crystal, space group, case, theory, longitudinal speed of sound in a polycrystal [km/s], transverse speed of sound in a polycrystal [km/s], elastic Debye temperature [K]
B32 ZnLi, -, -, PET-OMAD-S (machine-learned potential), 4.409, 2.528, 348.0
Ga₇BN₈, #6, -, GGA-PBEsol, 7.775, 4.466, 673.5
Mg3ZnSe4, Pm-3m, -, GGA-PBE, 5.016, 2.926, 353.0
BaHF, F-43m, -, PET-MAD-S 1.6 (machine-learned potential), 4.192, 2.421, 294.4
Sn₃Au, #221, -, PET-MAD-S 1.6 (machine-learned potential), 2.735, 1.014, 119.0
CsCl-type ZnLa, #221, -, PET-MAD-S 1.6 (machine-learned potential), 3.119, 1.518, 170.9
SnGe₇, #215, on the lattice of SnSi7, GGA-PBE, 5.172, 2.696, 320.0
Al₃Ag, #221, on the lattice of CuAl3, PET-MAD-S 1.6 (machine-learned potential), 6.576, 3.270, 448.0